Simulation summary

crystal & space group & functional & result \\
\hline
K3ScSb2O6 & P-3m1 & r2SCAN meta-GGA & mean phonon frequency (K) 139 cm-1; mean phonon frequency (Sc) 264 cm-1; mean phonon frequency (Sb) 183 cm-1; mean phonon frequency (O) 370 cm-1 \\
Ca2PbAlF9 & P-1, No. 2 & r²SCAN+rVV10 & mean phonon frequency (Ca) 241 cm-1; mean phonon frequency (Pb) 74 cm-1; mean phonon frequency (Al) 463 cm-1; mean phonon frequency (F) 297 cm-1 \\
C3H6LiO7P & P-1, No. 2 & r²SCAN+rVV10 & mean phonon frequency (Li) 419 cm-1; mean phonon frequency (H) 1644 cm-1; mean phonon frequency (C) 882 cm-1; mean phonon frequency (P) 632 cm-1; mean phonon frequency (O) 500 cm-1 \\
Pt2NiGe & Fmmm, No. 69 & r2SCAN meta-GGA & mean phonon frequency (Pt) 110 cm-1; mean phonon frequency (Ni) 175 cm-1; mean phonon frequency (Ge) 162 cm-1 \\